H/Cu(100) (fcc Cu) at 7.8 H atoms/nm² after random deposition and annealing, configurational average (2 samples), supercell area A = 102 Å² / DFT (r2SCAN) (remark: the samples are probably one ordered structure) / mean Cu-H bond length between added atoms and the substrate: 1.86 Å